bare Ir(111), surface Ir atom (bonded to 9 Ir, and to C and Co of the adsorbate; 0.3 Å above the adsorbate-free surface's top heavy atom; one of 2 alike) beside reacted dicobalt hexacarbonyl tert-butylacetylene (split into C10H9Co2O4 (on Ir), 2 × CO (on Ir) and H (on Ir)), coverage 0.63 per nm²
functional: r2SCAN+rVV10
remark: other products may be lower
shortest bond length Ir-Ir: 2.71 Å
longest bond length Ir-Ir: 2.91 Å
bond length Ir-C (to the adsorbate): 1.84 Å
bond length Ir-Co (to the adsorbate): 2.85 Å

bixbyite In2O3 (space group Ia-3), vacancy of In next to interstitial F, on the In site with 6 O neighbours at a mean 2.19 Å, net spin 1 μB at charge -1 and 0 μB at charge -2
functional: DD-r2SCAN
remark: one charge is never the lowest (negative U); the same atoms are lower as another defect; a lower electronic state was found; it has rearranged away from the named sites; such values missed their lab check
relaxation energy (charge -2, from the geometry of charge -1): 3.12 eV